{"formula": "AlBN2", "sg": "Pm", "case": "-1% uniaxial strain along [100]", "xc": "r2SCAN+rVV10", "longest distance from N to its first shell of neighbours [Å]": 1.606, "mean transverse strain [%]": 0.051}